First-principles data

* In₅YSr₄ (space group P4/mmm, #123), (1 0 0)-oriented surface, terminated by 4 In (out of 5 In), with Sr₄Y beneath: r2SCAN meta-GGA work function φ 3.88 eV